First-principles data

When Ba6TeSe2S3 (C2/m, #12) is calculated with r²SCAN+rVV10 (remark: without LO-TO splitting), the highest phonon wavenumber at q = 0 (without LO–TO splitting) is 198 cm-1.
When CuHPO4 (R-3, #148) is calculated with r2SCAN (remark: without LO-TO splitting), the highest phonon wavenumber at q = 0 (without LO–TO splitting) is 3342 cm-1.